Calculated properties

r2SCAN+rVV10 predicts that Ta3SeI7 [P63mc, #186] has a monolayer strain on release from the crystal of 0.0 %, an interlayer distance in the bulk crystal of 6.84 Å and a shortest interlayer contact distance d_min of 3.82 Å.